Compound; Symmetry; Theory; Volume [A^3/atom]
YMg8Ni4; No. 139; r²SCAN; 17.4